Computed values

Ti-decorated Σ3 (112)[1-10] coherent twin boundary of bcc W (sitting substitutionally on W positions, solute excess counted as 2.71 solute atoms per nm²) was studied in r²SCAN (remark: the solute's site lies off the boundary plane), where its shortest Ti-W distance equals 2.77 Å, its Bader charge of the Ti solute equals 1.29 e and its expansion normal to the boundary, relative to the clean one equals 0.00 Å.